DFT results

r²SCAN run on Mg on Ga's site with added H near the interface of pseudomorphic Al0.25Ga0.75N on GaN(0001), Ga-face GaN(0001)/Al0.25Ga0.75N, interface no. 1, 3.7 Å on the GaN side (remark: one site in one model; not checked against measurements) finished: Eb (>0 bound) vs. interstitial H at 5.3 Å in GaN, EF = E_VBM(GaN) = 0.95 eV, ΔEb (positive if bound) with respect to H_i 5.3 Å deep in the GaN, EF at midgap(GaN) = 0.95 eV, binding energy (positive if bound) relative to interstitial H 5.3 Å into the GaN, Fermi level at the CBM of GaN = 0.74 eV